Compound & System & Theory & Remark & Result \\
\hline
transition state for diffusion of O into the N-terminated ε-TaN(10-11) surface & the most weakly bound atom of an adsorbed layer of 4.8 O atoms/nm² (4 per cell), with the others left on the surface, between its most stable site up to 2.15 Å deep and that 2.15 to 4.3 Å deep & rev-vdW-DF2 & the saddle leads to a state with a displaced host atom & signed vertical distance of O above the clean slab's top atoms -3.21 Å; shortest O–Ta distance 1.98 Å; shortest O–N distance 2.30 Å; nearest-neighbor O–O distance between this atom and the rest of the layer 3.34 Å; atoms-in-molecules (AIM) charge of oxygen -1.19 e \\
TS for inward diffusion of O at Si-terminated IrSi(011) & axes b < a < c, the most weakly bound atom of an adsorbed layer of 10.2 O atoms/nm² (8 per cell), with the others left on the surface, between its most stable site on the surface and that up to 2.15 Å deep & rev-vdW-DF2 & the layer reconstructs the surface, and other reconstructions may be lower; a whole plane shifted sideways, so it may depend on the slab's size; the highest saddle may be that of a move along the surface; the saddle leads to a state with a displaced host atom & signed vertical distance of O above the clean slab's top atoms 1.40 Å; shortest O–Si distance 1.68 Å; nearest-neighbor O–O distance between this atom and the rest of the layer 2.43 Å; atoms-in-molecules (AIM) charge of oxygen -1.32 e \\
subsurface O interstitial at the Ru(10-15) stepped surface & the most weakly bound atom of an adsorbed layer of 14.8 O atoms/nm² (15 per cell), with the others left on the surface, most stable site 2.15 to 4.3 Å deep & rev-vdW-DF2 & - & signed vertical distance of O above the clean slab's top atoms -4.51 Å; shortest O–Ru distance 1.88 Å; nearest-neighbor O–O distance between this atom and the rest of the layer 4.97 Å; atoms-in-molecules (AIM) charge of oxygen -0.92 e \\
transition state for diffusion of O into the Si/Ti-terminated C54-TiSi2(131) surface & axes a < b < c, the most weakly bound atom of an adsorbed layer of 5.4 O atoms/nm² (4 per cell), with the others left on the surface, between its most stable site up to 2.15 Å deep and that 2.15 to 4.3 Å deep & rev-vdW-DF2 & - & signed vertical distance of O above the clean slab's top atoms -2.44 Å; shortest O–Si distance 1.75 Å; shortest O–Ti distance 2.00 Å; nearest-neighbor O–O distance between this atom and the rest of the layer 3.69 Å; atoms-in-molecules (AIM) charge of oxygen -1.65 e \\
O adsorbed on Si-terminated ZrSi2(021) & axes c < a < b, the most weakly bound atom of an adsorbed layer of 9.8 O atoms/nm² (6 per cell), with the others left on the surface, most stable site & rev-vdW-DF2 & - & signed vertical distance of O above the clean slab's top atoms 0.84 Å; shortest O–Si distance 1.74 Å; nearest-neighbor O–O distance between this atom and the rest of the layer 2.61 Å; atoms-in-molecules (AIM) charge of oxygen -1.55 e \\